We ran ωB97M-V//ωB97X-D3(BJ) on the gas-phase dissociation SiF(OEt)⁻ → Si(OEt) + F⁻ (remark: not checked against measurements; the ion is at best metastable) and found that its D(0 K) is 3.13 eV.
We ran ωB97X-D3(BJ) on the gas-phase ligand exchange Ir(acac)(CO)2 + AlH(CH3)2 → IrH(CO)2 + Al(acac)(CH3)2 (acac: acetylacetonate) and found that its length of the reacting Ir–O bond in the first reactant is 2.04 angstrom, its Mayer bond order of the reacting Ir-O bond in the first reactant is 0.94, its q_Hirshfeld(Ir) in the first reactant is 0.09 e, its Al–H bond length (reacting bond, second reactant) is 1.59 angstrom, its second-reactant Mayer bond order for the Al–H bond that undergoes reaction is 0.94 and its q_Hirshfeld(Al) in reactant 2 is 0.55 e.